DFT results

According to DFT-PBEsol, InCuCs2Cl6 (No. 225) (remark: without LO-TO splitting) has a highest Γ-point phonon frequency of 251 1/cm.
At the revTPSS level, Ru2Al3 (I4/mmm) (-4.5% biaxial strain in the (110) plane, other dimensions held) shows a DOS within ~0.2 eV of E_F of 0.238 states/eV per atom, an E(ε) − E(0) of 92.23 meV per atom and an average in-plane stress (tensile positive) of -27.41 GPa.